DFT results

| crystal | symmetry | system | functional | remark | result |
|---|---|---|---|---|---|
| beta-MoB | Cmcm | +0.5% biaxial strain in the (010) plane | DFT (PBEsol) | - | DOS within ~0.2 eV of E_F 0.446 states/eV per atom; mean Fermi velocity ⟨v_F⟩ 5.852 10⁵ m/s; energy difference ΔE with respect to the unstrained lattice 0.950 meV atom⁻¹; mean biaxial stress (tension positive) 2.910 GPa |
| Ba3MgO | Pm-3m | (001) plane strained biaxially by -2% | HSE06 hybrid DFT | - | DOS within ~0.2 eV of E_F 0.695 states/eV per atom; energy difference ΔE with respect to the unstrained lattice 0.934 meV atom⁻¹; mean biaxial stress (tension positive) -0.197 GPa |
| 1T-titanium diselenide | - | - | rVV10 | - | DOS within ~0.2 eV of E_F 0.347 states/eV per atom; mean Fermi velocity ⟨v_F⟩ 3.359 10⁵ m/s |
| Mo3S2Se4 | P-3m1 | - | r²SCAN+rVV10 | - | DOS within ~0.2 eV of E_F 0.415 states/eV per atom |
| AuRhTe2 | R-3m | - | AM05 | - | DOS within ~0.2 eV of E_F 0.219 states/eV per atom; mean Fermi velocity ⟨v_F⟩ 3.732 10⁵ m/s |
| Y3Ir2CuAl3 | P-62m | - | r2SCAN meta-GGA | - | DOS within ~0.2 eV of E_F 0.485 states/eV per atom |
| TiMoSi3C5 | P3m1 | (0001) plane strained biaxially by +2% | r2SCAN meta-GGA | - | DOS within ~0.2 eV of E_F 0.303 states/eV per atom; energy difference ΔE with respect to the unstrained lattice 12.46 meV atom⁻¹; mean biaxial stress (tension positive) 8.498 GPa |
| CaIr2SiPb | I4mm | in the CaIr2SiGe lattice | LAK | - | DOS within ~0.2 eV of E_F 0.240 states/eV per atom |
| Sc2SbTe | R-3m | - | DFT-LDA | - | DOS within ~0.2 eV of E_F 0.498 states/eV per atom; mean Fermi velocity ⟨v_F⟩ 5.121 10⁵ m/s |
| MgZr2Cu | P4mm | - | r2SCAN meta-GGA | - | DOS within ~0.2 eV of E_F 0.532 states/eV per atom; mean Fermi velocity ⟨v_F⟩ 4.044 10⁵ m/s; free-carrier plasma energy averaged over all directions 3.830 eV; ab-plane unscreened plasma frequency 3.929 eV; ω_p ∥ c 3.624 eV; bulk resistivity × MFP, directional mean 17.87 10⁻¹⁶ Ω m² |
| HfPdAgAl | F-43m | at a pressure of 10 GPa | HSE06 hybrid DFT | - | DOS within ~0.2 eV of E_F 0.273 states/eV per atom; mean Fermi velocity ⟨v_F⟩ 6.578 10⁵ m/s |
| Ru2PtNi | Cmmm | (100) plane strained biaxially by +2.4% | vdW-DF3-opt2 | - | DOS within ~0.2 eV of E_F 1.572 states/eV per atom; mean Fermi velocity ⟨v_F⟩ 3.353 10⁵ m/s; energy difference ΔE with respect to the unstrained lattice 19.67 meV atom⁻¹; mean biaxial stress (tension positive) 9.868 GPa |
| Ca2AgIn | P4/mmm | - | r2SCAN meta-GGA | - | DOS within ~0.2 eV of E_F 0.612 states/eV per atom; free-carrier plasma energy averaged over all directions 5.762 eV; ab-plane unscreened plasma frequency 5.835 eV; ω_p ∥ c 5.613 eV; bulk resistivity × MFP, directional mean 11.67 10⁻¹⁶ Ω m²; in-plane ρ_0 × λ (⊥ c) 11.32 10⁻¹⁶ Ω m² |
| Al2NP | P-4m2 | -0.8% [100] uniaxial strain | HSE06 hybrid DFT | doubtful: the average over energy may be far from the value at the Fermi level itself, and can even change the other way | DOS within ~0.2 eV of E_F 0.052 states/eV per atom |
| ordered Mn2Ga0.5Al0.5 | Cmmm | - | DFT (PBEsol) | - | DOS within ~0.2 eV of E_F 0.945 states/eV per atom |
| Mg2La2Cu2Si3Ge | C2 | in the Mg2La2Ag2Si3Ge lattice | r²SCAN+SOC | - | DOS within ~0.2 eV of E_F 0.419 states/eV per atom |
| L12 TaCo3 | Pm-3m | under biaxial strain of +2.4% in the (111) plane, other dimensions fixed | r2SCAN meta-GGA | - | DOS within ~0.2 eV of E_F 0.741 states/eV per atom; mean Fermi velocity ⟨v_F⟩ 2.797 10⁵ m/s; energy difference ΔE with respect to the unstrained lattice 26.25 meV atom⁻¹; mean biaxial stress (tension positive) 14.06 GPa |
| Ba4Cu | Pm-3m | in the Ba4Pt lattice | r2SCAN meta-GGA | - | DOS within ~0.2 eV of E_F 1.010 states/eV per atom; free-carrier plasma energy averaged over all directions 1.901 eV; bulk resistivity × MFP, directional mean 50.86 10⁻¹⁶ Ω m² |
| YNiAl5 | P4/mmm | - | r2SCAN meta-GGA | - | DOS within ~0.2 eV of E_F 0.303 states/eV per atom |
| Ta3MoCo2 | Fmm2 | - | DFT (PBEsol) | - | DOS within ~0.2 eV of E_F 0.887 states/eV per atom; free-carrier plasma energy averaged over all directions 3.199 eV; bulk resistivity × MFP, directional mean 13.74 10⁻¹⁶ Ω m² |
| SnGe | P-6m2 | +0.75% uniaxial strain along [0001] | HSE06 hybrid DFT | - | DOS within ~0.2 eV of E_F 0.012 states/eV per atom |
| Rh5Al3 | Cmmm | - | WC | - | DOS within ~0.2 eV of E_F 0.651 states/eV per atom |
| Ir3Au | R-3m | (0001) plane strained biaxially by +2% | DFT (PBEsol) | - | DOS within ~0.2 eV of E_F 0.934 states/eV per atom; mean Fermi velocity ⟨v_F⟩ 5.153 10⁵ m/s; energy difference ΔE with respect to the unstrained lattice 22.38 meV atom⁻¹; mean biaxial stress (tension positive) 11.49 GPa |
| Ti2Cr | Cmcm | (001) plane strained biaxially by -0.5% | LAK | - | DOS within ~0.2 eV of E_F 1.240 states/eV per atom |
| Ca2HfVSb4 | P2/m | in the Ca2HfZrSb4 lattice | r2SCAN meta-GGA | - | DOS within ~0.2 eV of E_F 0.474 states/eV per atom; spin polarization around the Fermi energy 48.69 %; largest on-site spin moment 2.238 Bohr magnetons |
| Pd3CuIn2 | P4/mmm | - | r2SCAN meta-GGA | - | DOS within ~0.2 eV of E_F 0.364 states/eV per atom; free-carrier plasma energy averaged over all directions 6.818 eV; ab-plane unscreened plasma frequency 7.133 eV; ω_p ∥ c 6.141 eV; bulk resistivity × MFP, directional mean 9.683 10⁻¹⁶ Ω m²; in-plane ρ_0 × λ (⊥ c) 9.168 10⁻¹⁶ Ω m² |
| ScRh2NiB | P4/mmm | -3% biaxial strain in the (110) plane | TM | - | DOS within ~0.2 eV of E_F 0.062 states/eV per atom; mean biaxial stress (tension positive) -11.35 GPa |
| LaAg2Al2 | I4/mmm | - | HSE06 hybrid DFT | - | DOS within ~0.2 eV of E_F 0.465 states/eV per atom |
| NiCu2Al3 | Cmmm | - | HSE06 hybrid DFT | - | DOS within ~0.2 eV of E_F 0.167 states/eV per atom |
| Hf2TiTe6 | P-3m1 | (0001) plane strained biaxially by +2% | HSE06+D3(BJ) | - | DOS within ~0.2 eV of E_F 0.217 states/eV per atom; energy difference ΔE with respect to the unstrained lattice 6.490 meV atom⁻¹; mean biaxial stress (tension positive) 1.851 GPa |
| TaRu2In | Fm-3m | in the TaRu2Al lattice | DFT (PBEsol) | - | DOS within ~0.2 eV of E_F 0.119 states/eV per atom |
| Pt2Zn4AlSi | P-6m2 | - | WC | - | DOS within ~0.2 eV of E_F 0.160 states/eV per atom |